DFT results

[r2SCAN] ZrTi5Sn3 in P63/mcm: mean Bader atomic volume of zirconium = 17.3 Å^3, mean Bader atomic volume of titanium = 13.8 Å^3, mean Bader atomic volume of tin = 28.0 Å^3
[r2SCAN] B2 Nb1 Zr1 in Amm2, no. 38: mean Bader atomic volume of zirconium = 12.9 Å^3, mean Bader atomic volume of niobium = 15.0 Å^3, mean Bader atomic volume of boron = 10.9 Å^3